First-principles data

Formula; Space group; Method; Result
C10H12Br10S8; P-1, no. 2; r²SCAN+rVV10; electron band mass 1.00 m_e
CuCo6La12; Im-3, no. 204; r²SCAN with spin–orbit coupling; "magnetocrystalline anisotropy energy per unit volume 0.12 MJ/m³; magnetocrystalline anisotropy (MCA) 0.064 meV per magnetic atom"
Ni7Co2Y3; R-3m, no. 166; r2SCAN; electronic DOS at the Fermi energy 0.72 per eV per atom
Sn6Pd5Mg4; R3m, no. 160; r2SCAN; electronic DOS at the Fermi energy 0.39 per eV per atom